{"compound": "Au1 Cu1 Li2 O4", "space_group": "#67", "method": "r2SCAN", "net moment [μB per atom]": 0.00}
{"compound": "Li3(BH4)I2", "space_group": "Cmc21", "method": "PBE", "net moment [μB per atom]": 0.00}
{"compound": "As1 Cl4 N3 S20", "space_group": "#1", "method": "r²SCAN+D4", "net moment [μB per atom]": 0.00}
{"compound": "Er1 Li3 Nd2 S4 Se2", "space_group": "#164", "method": "r2SCAN", "remark": "4f moments left out", "net moment [μB per atom]": 0.00}